1. Ti3PdN (No. 221): r2SCAN density 6.40 g/cm³, cohesive energy 5.70 eV/atom, states at Fermi level 0.43 per eV per atom
2. PbSn2GeTe4 (No. 8): r2SCAN+rVV10 density 6.78 g/cm³, energy above competing phases 24 meV/atom, cohesive energy 3.27 eV/atom
3. NaPb2Mn2V3O12 (No. 122): r2SCAN+U density 5.60 g/cm³, energy above competing phases -19 meV/atom
4. ZnGa2SiN4 (No. 31): r2SCAN density 5.54 g/cm³, energy above competing phases 1 meV/atom, cohesive energy 4.66 eV/atom
5. MgMnPt (P4/nmm): r2SCAN density 9.46 g/cm³, energy above competing phases 83 meV/atom, cohesive energy 4.13 eV/atom, states at Fermi level 0.34 per eV per atom
6. ordered CdSe0.25S0.75 (No. 121): r2SCAN+rVV10 density 5.02 g/cm³, energy above competing phases 5 meV/atom, cohesive energy 2.92 eV/atom
7. LiZrPtIn (No. 216): r2SCAN density 9.83 g/cm³, energy above competing phases -73 meV/atom
8. LaPt3Se4 (No. 223): r2SCAN density 9.85 g/cm³, energy above competing phases 84 meV/atom, cohesive energy 4.80 eV/atom, states at Fermi level 0.40 per eV per atom
9. K2Rh2Zn4As5 (I4/mmm): r2SCAN density 5.46 g/cm³, energy above competing phases 37 meV/atom, cohesive energy 3.03 eV/atom, states at Fermi level 0.13 per eV per atom
10. GaSiPN4 (No. 146): r2SCAN density 4.06 g/cm³, energy above competing phases -80 meV/atom, cohesive energy 5.15 eV/atom
11. Sc4CO3 (No. 221): r2SCAN density 4.37 g/cm³, energy above competing phases 28 meV/atom, cohesive energy 6.72 eV/atom, states at Fermi level 0.29 per eV per atom
12. Sc3TiB8 (P6/mmm): r2SCAN density 3.86 g/cm³, energy above competing phases 12 meV/atom, cohesive energy 6.47 eV/atom, states at Fermi level 0.26 per eV per atom
13. AlReO4 (No. 65): r2SCAN density 7.84 g/cm³, energy above competing phases 24 meV/atom, cohesive energy 6.10 eV/atom, states at Fermi level 0.19 per eV per atom
14. Pd3PtZn4 (No. 139): r2SCAN density 11.52 g/cm³, energy above competing phases -1 meV/atom, cohesive energy 3.60 eV/atom, states at Fermi level 0.21 per eV per atom
15. LaZnSi (No. 187): r2SCAN density 5.69 g/cm³, energy above competing phases -34 meV/atom, cohesive energy 4.08 eV/atom, states at Fermi level 0.61 per eV per atom
16. Zn2Pt2SnO8 (No. 12): r2SCAN density 8.28 g/cm³, energy above competing phases 84 meV/atom, cohesive energy 4.26 eV/atom
17. MgZn2In9As3Se12 (P1): r2SCAN+rVV10 density 4.93 g/cm³, cohesive energy 3.29 eV/atom
18. defect chalcopyrite zinc thiogallate (No. 82): r2SCAN density 3.77 g/cm³, energy above competing phases -30 meV/atom, cohesive energy 3.58 eV/atom [measured: density = 3.8 g/cm³ (defect chalcopyrite, structure assignment uncertain)]
19. InGa2S3 (No. 58): r2SCAN+rVV10 density 4.26 g/cm³, energy above competing phases 23 meV/atom, cohesive energy 3.72 eV/atom
20. CaYIr4 (No. 187): r2SCAN density 14.01 g/cm³, energy above competing phases -5 meV/atom, cohesive energy 6.49 eV/atom, states at Fermi level 0.63 per eV per atom
21. double perovskite Sr2AlSbO6: r2SCAN density 5.94 g/cm³, energy above competing phases -28 meV/atom, cohesive energy 5.46 eV/atom
22. pseudowollastonite-type strontium germanate: r2SCAN density 4.33 g/cm³, energy above competing phases -35 meV/atom, cohesive energy 5.36 eV/atom [measured: SrGeO3 (triclinic, P-1): density = 4.47 g/cm³ (direct density measurement)]
23. LuIn2S4 (Imma): r2SCAN+rVV10 density 5.23 g/cm³, energy above competing phases 95 meV/atom, cohesive energy 4.39 eV/atom, states at Fermi level 0.34 per eV per atom
24. Sn2OIF (No. 40): r2SCAN density 5.72 g/cm³, energy above competing phases 54 meV/atom, cohesive energy 3.69 eV/atom
25. Gd2Mn2O7 (Fd-3m): r2SCAN density 7.15 g/cm³, energy above competing phases -40 meV/atom, cohesive energy 6.00 eV/atom
26. ZrMn2Fe3 (R3m): r2SCAN density 7.27 g/cm³, energy above competing phases 70 meV/atom, cohesive energy 4.40 eV/atom, states at Fermi level 0.54 per eV per atom
27. D8m pentatungsten trisilicide: r2SCAN density 14.38 g/cm³, energy above competing phases 175 meV/atom, cohesive energy 6.73 eV/atom, states at Fermi level 0.68 per eV per atom [measured: density = 14.5 g/cm³]
28. CrRh3O6 (No. 7): r2SCAN density 7.61 g/cm³, energy above competing phases 28 meV/atom, cohesive energy 4.94 eV/atom
29. Cr3IrN (No. 221): OFR2 density 10.76 g/cm³, states at Fermi level 0.77 per eV per atom
30. Cs2NaSbF6 (Fm-3m): rev-vdW-DF2 density 4.60 g/cm³, energy above competing phases 22 meV/atom
31. potassium metaborate (No. 167): r2SCAN density 2.40 g/cm³, energy above competing phases -49 meV/atom, cohesive energy 5.65 eV/atom [measured: density = 2.3 g/cm³ (298 K)]
32. gold monosulfide (No. 12): r2SCAN+rVV10 density 8.82 g/cm³, energy above competing phases -65 meV/atom, cohesive energy 3.53 eV/atom